First-principles data

r2SCAN meta-GGA run on Sc2MgGa2 (space group P4/mbm) finished: rms displacement at 298 K (Sc, c) = 0.083 Å, rms displacement at 298 K (Sc, perpendicular to c) = 0.093 Å, rms displacement at 298 K (Mg, c) = 0.130 Å, rms displacement at 298 K (Mg, perpendicular to c) = 0.086 Å, rms displacement at 298 K (Ga, c) = 0.093 Å, rms displacement at 298 K (Ga, perpendicular to c) = 0.081 Å
r2SCAN meta-GGA run on Ba2MgO3 (space group #15) finished: rms displacement at 298 K (O, a) = 0.117 Å, rms displacement at 298 K (O, b) = 0.103 Å, rms displacement at 298 K (O, c) = 0.099 Å
r2SCAN+U run on InLiMo3O8 (space group #156) finished: rms displacement at 298 K (O, c) = 0.069 Å, rms displacement at 298 K (O, perpendicular to c) = 0.068 Å
r2SCAN meta-GGA run on BiCuOS (bismuth copper oxysulfide) (space group #129) finished: rms displacement at 298 K (Bi, c) = 0.093 Å, rms displacement at 298 K (Bi, perpendicular to c) = 0.095 Å, rms displacement at 298 K (Cu, c) = 0.143 Å, rms displacement at 298 K (Cu, perpendicular to c) = 0.141 Å, rms displacement at 298 K (O, c) = 0.095 Å, rms displacement at 298 K (O, perpendicular to c) = 0.083 Å
r2SCAN meta-GGA run on Ca2O6PtRh (space group #12) finished: rms displacement at 298 K (Rh, a) = 0.054 Å, rms displacement at 298 K (Rh, b) = 0.050 Å, rms displacement at 298 K (Rh, c) = 0.052 Å, rms displacement at 298 K (O, a) = 0.070 Å, rms displacement at 298 K (O, b) = 0.072 Å, rms displacement at 298 K (O, c) = 0.071 Å
r2SCAN meta-GGA run on GaO5SbSr (space group #15) finished: rms displacement at 298 K (Sr, a) = 0.107 Å, rms displacement at 298 K (Sr, b) = 0.070 Å, rms displacement at 298 K (Sr, c) = 0.141 Å, rms displacement at 298 K (Ga, a) = 0.069 Å, rms displacement at 298 K (Ga, b) = 0.064 Å, rms displacement at 298 K (Ga, c) = 0.073 Å
r2SCAN+rVV10 run on Ga2MgSe2Te2 (space group #1) finished: rms displacement at 298 K (Mg, a) = 0.123 Å, rms displacement at 298 K (Mg, b) = 0.123 Å, rms displacement at 298 K (Mg, c) = 0.132 Å, rms displacement at 298 K (Ga, a) = 0.118 Å, rms displacement at 298 K (Ga, b) = 0.118 Å, rms displacement at 298 K (Ga, c) = 0.111 Å
r2SCAN+rVV10 run on As3MnSr3 (space group #62) finished: rms displacement at 298 K (Sr, a) = 0.110 Å, rms displacement at 298 K (Sr, b) = 0.106 Å, rms displacement at 298 K (Sr, c) = 0.107 Å, rms displacement at 298 K (Mn, a) = 0.104 Å, rms displacement at 298 K (Mn, b) = 0.095 Å, rms displacement at 298 K (Mn, c) = 0.101 Å
r2SCAN meta-GGA run on Cl9Na2O2Pr4 (space group #11) finished: rms displacement at 298 K (Na, a) = 0.165 Å, rms displacement at 298 K (Na, b) = 0.185 Å, rms displacement at 298 K (Na, c) = 0.156 Å, rms displacement at 298 K (Pr, a) = 0.098 Å, rms displacement at 298 K (Pr, b) = 0.093 Å, rms displacement at 298 K (Pr, c) = 0.118 Å
r2SCAN meta-GGA run on BaClO2Sb (space group #63) finished: rms displacement at 298 K (O, a) = 0.095 Å, rms displacement at 298 K (O, b) = 0.126 Å, rms displacement at 298 K (O, c) = 0.093 Å, rms displacement at 298 K (Cl, a) = 0.135 Å, rms displacement at 298 K (Cl, b) = 0.140 Å, rms displacement at 298 K (Cl, c) = 0.110 Å
r2SCAN meta-GGA run on Ir3O8Ru (space group #71) finished: rms displacement at 298 K (O, a) = 0.055 Å, rms displacement at 298 K (O, b) = 0.067 Å, rms displacement at 298 K (O, c) = 0.065 Å
r2SCAN+U+rVV10 run on Cs4FeO3 (space group P-1) finished: rms displacement at 298 K (O, a) = 0.145 Å, rms displacement at 298 K (O, b) = 0.149 Å, rms displacement at 298 K (O, c) = 0.185 Å
r2SCAN meta-GGA run on Ta2Ir2GaSb (space group I-42d) finished: rms displacement at 298 K (Ta, c) = 0.054 Å, rms displacement at 298 K (Ta, perpendicular to c) = 0.054 Å, rms displacement at 298 K (Ir, c) = 0.055 Å, rms displacement at 298 K (Ir, perpendicular to c) = 0.055 Å, rms displacement at 298 K (Ga, c) = 0.067 Å, rms displacement at 298 K (Ga, perpendicular to c) = 0.070 Å
r2SCAN meta-GGA run on AgCrSe2 (silver chromium diselenide) (space group #160) finished: rms displacement at 298 K (Ag, c) = 0.096 Å, rms displacement at 298 K (Ag, perpendicular to c) = 0.356 Å, rms displacement at 298 K (Cr, c) = 0.095 Å, rms displacement at 298 K (Cr, perpendicular to c) = 0.088 Å, rms displacement at 298 K (Se, c) = 0.099 Å, rms displacement at 298 K (Se, perpendicular to c) = 0.094 Å
r2SCAN meta-GGA run on K2IrCl5·H2O (space group Pnma) finished: rms displacement at 298 K (O, a) = 0.135 Å, rms displacement at 298 K (O, b) = 0.161 Å, rms displacement at 298 K (O, c) = 0.158 Å, rms displacement at 298 K (H, a) = 0.208 Å, rms displacement at 298 K (H, b) = 0.186 Å, rms displacement at 298 K (H, c) = 0.213 Å
r2SCAN meta-GGA run on AgF4In (space group #14) finished: rms displacement at 298 K (F, a) = 0.159 Å, rms displacement at 298 K (F, b) = 0.155 Å, rms displacement at 298 K (F, c) = 0.152 Å
r2SCAN+rVV10 run on ScSe2Tl (space group #166) finished: rms displacement at 298 K (Tl, c) = 0.156 Å, rms displacement at 298 K (Tl, perpendicular to c) = 0.144 Å, rms displacement at 298 K (Sc, c) = 0.104 Å, rms displacement at 298 K (Sc, perpendicular to c) = 0.088 Å, rms displacement at 298 K (Se, c) = 0.099 Å, rms displacement at 298 K (Se, perpendicular to c) = 0.090 Å
r2SCAN+rVV10 run on Zr2TiS6 (space group C2/m) finished: rms displacement at 298 K (Zr, a) = 0.118 Å, rms displacement at 298 K (Zr, b) = 0.077 Å, rms displacement at 298 K (Zr, c) = 0.118 Å, rms displacement at 298 K (Ti, a) = 0.184 Å, rms displacement at 298 K (Ti, b) = 0.128 Å, rms displacement at 298 K (Ti, c) = 0.111 Å
r2SCAN meta-GGA run on β-potassium sulphate finished: rms displacement at 298 K (K, a) = 0.125 Å, rms displacement at 298 K (K, b) = 0.139 Å, rms displacement at 298 K (K, c) = 0.134 Å, rms displacement at 298 K (S, a) = 0.102 Å, rms displacement at 298 K (S, b) = 0.106 Å, rms displacement at 298 K (S, c) = 0.102 Å
r2SCAN+rVV10 run on BrDyS (space group #59) finished: rms displacement at 298 K (Br, a) = 0.117 Å, rms displacement at 298 K (Br, b) = 0.189 Å, rms displacement at 298 K (Br, c) = 0.124 Å
r2SCAN+U+rVV10 run on MoO2 (molybdenum dioxide) (space group #160) finished: rms displacement at 298 K (Mo, c) = 0.072 Å, rms displacement at 298 K (Mo, perpendicular to c) = 0.045 Å, rms displacement at 298 K (O, c) = 0.076 Å, rms displacement at 298 K (O, perpendicular to c) = 0.067 Å
r2SCAN meta-GGA run on scotlandite (lead sulfite) finished: rms displacement at 298 K (Pb, a) = 0.120 Å, rms displacement at 298 K (Pb, b) = 0.130 Å, rms displacement at 298 K (Pb, c) = 0.121 Å, rms displacement at 298 K (S, a) = 0.091 Å, rms displacement at 298 K (S, b) = 0.105 Å, rms displacement at 298 K (S, c) = 0.096 Å
r2SCAN meta-GGA run on Ba4InIrO8 (space group #65) finished: rms displacement at 298 K (Ba, a) = 0.088 Å, rms displacement at 298 K (Ba, b) = 0.074 Å, rms displacement at 298 K (Ba, c) = 0.089 Å, rms displacement at 298 K (In, a) = 0.063 Å, rms displacement at 298 K (In, b) = 0.067 Å, rms displacement at 298 K (In, c) = 0.063 Å
r2SCAN meta-GGA run on Li4N6Si2Sr3 (space group #12) finished: rms displacement at 298 K (Si, a) = 0.062 Å, rms displacement at 298 K (Si, b) = 0.060 Å, rms displacement at 298 K (Si, c) = 0.063 Å, rms displacement at 298 K (N, a) = 0.077 Å, rms displacement at 298 K (N, b) = 0.082 Å, rms displacement at 298 K (N, c) = 0.075 Å
r2SCAN meta-GGA run on alpha-silver gallium oxide finished: rms displacement at 298 K (Ag, c) = 0.067 Å, rms displacement at 298 K (Ag, perpendicular to c) = 0.096 Å, rms displacement at 298 K (Ga, c) = 0.074 Å, rms displacement at 298 K (Ga, perpendicular to c) = 0.062 Å, rms displacement at 298 K (O, c) = 0.070 Å, rms displacement at 298 K (O, perpendicular to c) = 0.074 Å
r2SCAN+rVV10 run on K3TaS4 (space group Pnma) finished: rms displacement at 298 K (S, a) = 0.144 Å, rms displacement at 298 K (S, b) = 0.170 Å, rms displacement at 298 K (S, c) = 0.158 Å
r2SCAN+rVV10 run on CdSb4Sn2Zn (space group #82) finished: rms displacement at 298 K (Cd, c) = 0.142 Å, rms displacement at 298 K (Cd, perpendicular to c) = 0.141 Å, rms displacement at 298 K (Zn, c) = 0.134 Å, rms displacement at 298 K (Zn, perpendicular to c) = 0.136 Å, rms displacement at 298 K (Sn, c) = 0.115 Å, rms displacement at 298 K (Sn, perpendicular to c) = 0.118 Å
r2SCAN meta-GGA run on anatase titanium dioxide finished: rms displacement at 298 K (Ti, c) = 0.070 Å, rms displacement at 298 K (Ti, perpendicular to c) = 0.070 Å, rms displacement at 298 K (O, c) = 0.072 Å, rms displacement at 298 K (O, perpendicular to c) = 0.086 Å
r2SCAN meta-GGA run on AgCuF6Ga (space group #15) finished: rms displacement at 298 K (Ag, a) = 0.144 Å, rms displacement at 298 K (Ag, b) = 0.136 Å, rms displacement at 298 K (Ag, c) = 0.116 Å, rms displacement at 298 K (Cu, a) = 0.110 Å, rms displacement at 298 K (Cu, b) = 0.102 Å, rms displacement at 298 K (Cu, c) = 0.146 Å
r2SCAN meta-GGA run on BiCa2NZn (space group #123) finished: rms displacement at 298 K (N, c) = 0.086 Å, rms displacement at 298 K (N, perpendicular to c) = 0.091 Å
r2SCAN meta-GGA run on AlInO6W (space group #163) finished: rms displacement at 298 K (O, c) = 0.073 Å, rms displacement at 298 K (O, perpendicular to c) = 0.069 Å
r2SCAN meta-GGA run on F6GaLiRb2 (space group #166) finished: rms displacement at 298 K (Rb, c) = 0.119 Å, rms displacement at 298 K (Rb, perpendicular to c) = 0.110 Å, rms displacement at 298 K (Li, c) = 0.127 Å, rms displacement at 298 K (Li, perpendicular to c) = 0.147 Å, rms displacement at 298 K (Ga, c) = 0.082 Å, rms displacement at 298 K (Ga, perpendicular to c) = 0.090 Å